Calculated properties

| compound | symmetry | method | result |
|---|---|---|---|
| W6Mo5Fe | P-1 | DFT (r2SCAN) | net magnetization 0.00 μ_B/atom |
| KCaInCl6 | P-31c | r2SCAN+rVV10 | electron eff. mass (ab plane) 1.0 m_e; me* along c 1.6 m_e |